Simulation summary

| formula | case | theory | remark | ΔE (stoichiometric to hydroxylated interface, O$_2$ and H$_2$ references, 0 K, uncorrected) [eV per OH added] |
|---|---|---|---|---|
| a shorted capacitor of polar (Pca21) HfO2 (001) between Mo(110) electrodes | 8 cation planes thick, bcc Mo strained to fit the film, abrupt single-domain model, polarization counted from cubic fluorite, with 1/2 O added and 1/2 H added for each outermost cation at its top interface, polarized toward the top interface | r2SCAN+rVV10 | not checked against measurements; includes any change in the interface's reconstruction | -4.80 |